Calculated properties

B₃P₂Sb [P3m1, trigonal] / PET-OMat-S (machine-learned potential) / lowest Γ-point phonon frequency excluding acoustic modes (imaginary reported as negative) 121.8 1/cm
SnSi₃Ge₄ [P4̄m2, tetragonal], +0.8% uniaxial strain parallel to [001] / GGA-PBE / lowest Γ-point phonon frequency excluding acoustic modes (imaginary reported as negative) 55.08 1/cm
CuPt-type InGaP₂, P = 3 GPa / PET-OMat-S+D3(BJ) (machine-learned potential) / lowest Γ-point phonon frequency excluding acoustic modes (imaginary reported as negative) 45.95 1/cm
Fe₃Sn [Fm3̄m, cubic] / PET-OMat-S (machine-learned potential) / lowest Γ-point phonon frequency excluding acoustic modes (imaginary reported as negative) 163.3 1/cm
Sr₂TiSnO₆ [I4/m, tetragonal], +0.8% uniaxial strain parallel to [100] / rigid-ion Morse (force field) (remark: doubtful: this method may have relaxed the cell to another structure than the given one) / lowest Γ-point phonon frequency excluding acoustic modes (imaginary reported as negative) 22.28 1/cm
BaAl₂ZrO₆ [R32, rhombohedral] / GGA-PBEsol / lowest Γ-point phonon frequency excluding acoustic modes (imaginary reported as negative) -231.9 1/cm / mean high-frequency relative permittivity 4.909 / orientationally averaged refractive index in the long-wavelength limit 2.216 / birefringence Δn (n_e − n_o) 0.013
TaVN₂ [Pmm2, orthorhombic] / r²SCAN / lowest Γ-point phonon frequency excluding acoustic modes (imaginary reported as negative) 242.8 1/cm
CdCl2 [R-3m], -1% biaxial strain in the (0001) plane / PBE+D3(BJ) / lowest Γ-point phonon frequency excluding acoustic modes (imaginary reported as negative) 127.6 1/cm / mean high-frequency relative permittivity 3.479 / orientationally averaged refractive index in the long-wavelength limit 1.865 / birefringence Δn (n_e − n_o) -0.158 [experiment: unstrained CdCl2 (R-3m): refractive index 1.714 (at 589 nm, least principal value)]